DFT results

With HSE06, we obtain for Ba2Pt6AlP(11-20) surface in R-3m (film 6.5 angstroms in thickness) a density of states within about 0.2 eV of the Fermi level of 0.516 states/eV per atom.